Within GGA-PBEsol, P1 Pd1 Ru1 (F4̄3m, cubic) is found to have a mean density of states in a window of roughly ±0.2 eV centred on E_F of 0.387 states/eV per atom, an average band velocity magnitude at E_F of 7.285 10⁵ m/s, a Hill shear modulus of 92.10 GPa, a polycrystalline Young's modulus (Hill) of 244.5 GPa, an elastic constant C11 of 464.9 GPa and an elastic constant C12 of 121.8 GPa.
Within TPSS, As2 Cs4 K1 Rb1 (P6̄m2, hexagonal) (in the unit cell of Cs₄RbKSb₂) is found to have a mean density of states in a window of roughly ±0.2 eV centred on E_F of 0.745 states/eV per atom.
La4TiTeSe2 (I4/mmm) was studied in GGA-PBEsol, where its mean density of states in a window of roughly ±0.2 eV centred on E_F equals 0.869 states/eV per atom, its electron spin polarization in an energy window around E_F equals -11.05 % and its maximum local spin moment equals 1.420 μB.
Within LDA, In3 Se4 (R3̄m, rhombohedral) (at 2 gigapascals) is found to have a mean density of states in a window of roughly ±0.2 eV centred on E_F of 0.162 states/eV per atom.
Within r2SCAN+D3(BJ), Bi1 Sc5 Te4 (Immm, orthorhombic) is found to have a mean density of states in a window of roughly ±0.2 eV centred on E_F of 0.649 states/eV per atom.
Within GAM, Hf3 Ni1 O1 (Cmcm, orthorhombic) is found to have a mean density of states in a window of roughly ±0.2 eV centred on E_F of 0.670 states/eV per atom.
U2NBiSe2 (P-4m2) was studied in rVV10, where its mean density of states in a window of roughly ±0.2 eV centred on E_F equals 1.347 states/eV per atom, its electron spin polarization in an energy window around E_F equals 78.99 % and its maximum local spin moment equals 2.346 μB.
Within rMS-RPBEl, In1 Pd2 Pt1 (P4/mmm, tetragonal) is found to have a mean density of states in a window of roughly ±0.2 eV centred on E_F of 0.803 states/eV per atom and an average band velocity magnitude at E_F of 3.650 10⁵ m/s.
Within GGA-PBEsol, B3 C1 Fe1 Mn3 (Pm, monoclinic) ((001) plane strained biaxially by +0.8%) is found to have a mean density of states in a window of roughly ±0.2 eV centred on E_F of 0.510 states/eV per atom, an electron spin polarization in an energy window around E_F of -40.70 %, a maximum local spin moment of 1.644 μB, a strain energy per atom of 1.503 meV per atom and a mean in-plane stress (negative in compression) of 3.922 GPa.
Within HSE, In2 Se1 (Fmm2, orthorhombic) is found to have a mean density of states in a window of roughly ±0.2 eV centred on E_F of 0.200 states/eV per atom and an average band velocity magnitude at E_F of 7.867 10⁵ m/s.
O2 S1 Sb1 Zr4 (P6̄m2, hexagonal) was studied in vdW-DF, where its mean density of states in a window of roughly ±0.2 eV centred on E_F equals 0.568 states/eV per atom.
As3 Ba2 Pd4 Sb1 (P4̄m2, tetragonal) was studied in WC, where its mean density of states in a window of roughly ±0.2 eV centred on E_F equals 0.574 states/eV per atom.
Within r2SCAN+D3(BJ), As1 Ga1 Se2 Te1 (R3m, rhombohedral) (at 8 gigapascals) is found to have a mean density of states in a window of roughly ±0.2 eV centred on E_F of 0.232 states/eV per atom.
Au1 Ge4 (Ccce, orthorhombic) ((010) plane strained biaxially by +1.2%) was studied in GGA-PBEsol, where its mean density of states in a window of roughly ±0.2 eV centred on E_F equals 0.382 states/eV per atom, its strain energy per atom equals 1.526 meV per atom and its mean in-plane stress (negative in compression) equals 1.034 GPa.
Mo1 Si2 Zr2 (C2/m, monoclinic) was studied in r²SCAN, where its mean density of states in a window of roughly ±0.2 eV centred on E_F equals 0.479 states/eV per atom, its Hill shear modulus equals 90.03 GPa, its polycrystalline Young's modulus (Hill) equals 227.0 GPa, its Voigt-Reuss-Hill Poisson ratio ν_VRH equals 0.261, its polycrystalline longitudinal sound velocity equals 6.624 km s⁻¹ and its S-wave velocity of the polycrystalline material equals 3.768 km s⁻¹.
C1 Ge1 Si4 (Imm2, orthorhombic) (under uniaxial strain of +2.4% in the [010] direction) was studied in GGA-PBEsol, where its mean density of states in a window of roughly ±0.2 eV centred on E_F equals 0.047 states/eV per atom, its strain energy per atom equals 5.668 meV per atom and its uniaxial stress σ (positive in tension) equals 4.499 GPa.